rhombohedral Zr3Se2S [R32] | r2SCAN | highest Γ-point phonon frequency of the simulation cell 298.4 cm⁻¹ | mixing enthalpy with respect to P-6m2 ZrS and P-6m2 ZrSe 19.06 meV atom⁻¹
orthorhombic AuAgY2Te [Amm2] | MACE-MPA-0 (machine-learned potential) | highest Γ-point phonon frequency of the simulation cell 188.9 cm⁻¹ | mixing enthalpy with respect to P-6m2 Y2Ag2Te and P-6m2 Y2Au2Te -14.09 meV atom⁻¹
Pd2Co3 [I4/mmm] | PET-OMat-S (machine-learned potential) | highest Γ-point phonon frequency of the simulation cell 238.3 cm⁻¹
CsMgAgSe2 [Cmme] | HSE06 | highest Γ-point phonon frequency of the simulation cell 335.1 cm⁻¹
trigonal WIn2O6 [P-31m] | r2SCAN | highest Γ-point phonon frequency of the simulation cell 834.6 cm⁻¹
BaSrF2 [C2/m] | r2SCAN | highest Γ-point phonon frequency of the simulation cell 282.5 cm⁻¹
cubic Rh4Sc4TeS3 [P-43m] | r2SCAN | highest Γ-point phonon frequency of the simulation cell 293.2 cm⁻¹ | mixing enthalpy with respect to F-43m ScRhTe and F-43m ScRhS 40.00 meV atom⁻¹
trigonal MnBaKCsBr6 [P3m1] | MACE-MPA-0 (machine-learned potential) | highest Γ-point phonon frequency of the simulation cell 168.1 cm⁻¹